Task: estimate the transition-state theory on r²SCAN+rVV10 result for the reaction Ru(acac)2(CO)2 → Ru(acac)2(CO)* + CO (Ru(acac)2(CO)2 = bis(acetylacetonato)dicarbonylruthenium) on amorphous SiO2 with 4.1 OH per nm² (1.45 nm² cell, gas at 10 Pa) (remark: this method missed its lab check on sticking probabilities; one patch of a glass that a learned potential made; the slab has a lower form; with estimated vibrations).
Answer: log10 of the prefactor of the reaction from the adsorbed state in s⁻¹ (250 °C) 12.8 and log10 of the rate constant of the reaction from the adsorbed state in s⁻¹ (250 °C) -7.5